First-principles data

Calculations on YTeI (space group Pmmn) with r2SCAN meta-GGA yield a high-frequency dielectric constant of 5.86.

With r²SCAN+rVV10, we obtain for Hf2Ir2BiAs (space group P-4m2, no. 115) a formation energy from the elements of -0.80 eV atom⁻¹.

With DFT (PBEsol), we obtain for MgTi2CN2 (space group P-3m1) a direction-averaged CLTE (PBEsol, full QHA, T = 300 K) of 8.8 10⁻⁶/K and a PBEsol percentage of the other modes' thermal expansion cancelled at room temperature by phonons that stiffen on expansion of 0.0 %.

Calculations on Ba2AsCl (space group R-3m) with G0W0 with spin-orbit coupling yield a theoretical energy gap of 2.23 eV.

With PBEsol with the coupling to phonons, we obtain for LiCoNbSe4 (space group R3m, no. 160) a Sommerfeld coefficient of 17.81 mJ/(mol K²).

Calculations on KLiTa2O6 (space group P4mm, no. 99) with r2SCAN meta-GGA yield a V/N of 12.6 A^3/atom.

With r²SCAN+rVV10, for one domain at 0 K, we obtain for Ca2CdAs2 (space group Cmc21, no. 36) an absolute c-axis piezoelectric strain coefficient d33 of 28.4 pC/N.

With HSE06 hybrid DFT, we obtain for Rb2TlH3S3 (space group Cm, no. 8) a net magnetic moment μ of 0.00 μ_B/atom.